Calculated properties

r2SCAN meta-GGA run on AlCl3, sheet, +1% biaxial strain in its plane finished: direction-averaged hole mass mh (harmonic mean) = 2.000 m₀, E(ε) − E(0) = 1.036 meV per atom, average in-plane stress σ2D (+ tensile, − compressive) = 0.579 N/m
LAK run on ordered In0.6Ga0.2Al0.2As [#8] finished: direction-averaged hole mass mh (harmonic mean) = 0.128 m₀
DFT (PBEsol) run on MnCoPd3Ni3 [#25] finished: DOS near EF (about ±0.2 eV) = 1.127 states/eV per atom, electron spin polarization in an energy window around EF = -70.33 %, max. atomic spin moment ms = 3.659 Bohr magnetons
revPBE run on ordered Zr0.25Ti0.75O2 [#8] finished: computed smallest valence-to-conduction band gap at the same k-point = 2.937 eV
GW (G0W0 from LDA) run on wurtzite LiCl, ε = +1.6% along [0001], all other strain components zero finished: computed band-gap energy = 8.80 eV [observed: unstrained LiCl (NaCl structure, Fm-3m): band gap = 9.4 eV]
DFT (PBEsol) run on ordered Ge0.5Si0.5O2 [#5], -2% (001) biaxial strain finished: cell volume per atom = 15.1 Å^3/atom
r2SCAN+D3(BJ) run on Ga5PAs4 [R3m] (remark: doubtful: it includes the strain energy of another functional's geometry) finished: heat of formation = -0.45 eV per atom
HSE06 hybrid DFT run on SrCaHf2O6 [I-42m], on the lattice of SrCaTi2O6 finished: computed band-gap energy = 6.10 eV
CHGNet 0.3.0 (machine-learned potential) run on RuIr2VO8 [#35] finished: cell volume per atom = 10.8 Å^3/atom
MACE-MPA-0 (machine-learned potential) run on RuNb2N3 [#164] (remark: without LO-TO splitting) finished: maximum zone-center phonon frequency (no LO-TO splitting) = 403 cm-1
PET-OMat-S (machine-learned potential) run on L12-ordered CuAu3 finished: lowest ω_opt(Γ) (< 0 if imaginary) = 75.33 cm-1
DFT (PBE) run on Sc4MnPb [#216] finished: cell volume per atom = 22.6 Å^3/atom
r2SCAN meta-GGA run on NaTaS3 [#161] finished: εs = 36.9
DFT (PBEsol) run on Ni [Fm-3m] finished: net spin moment = 0.66 μ_B/atom [observed: saturation moment per atom = 0.616 μB (near 0 K)]
MACE-MPA-0 (machine-learned potential) run on CoAu2Ag [#25] finished: Voigt–Reuss–Hill shear modulus = 28.41 GPa, E_VRH = 79.23 GPa, ν_VRH = 0.394, aggregate compressional wave velocity VP = 3.402 km/s, transverse elastic wave velocity in the polycrystal = 1.421 km/s, Debye temperature (elastic) = 187.8 K
DFT (PBEsol) run on ordered PbSe0.25Te0.75 [#123] finished: lattice parameter a = 4.500 Å, c-axis length = 12.74 Å, density = 8.305 g/cm3, nearest-neighbor distance averaged over all atoms = 3.141 Å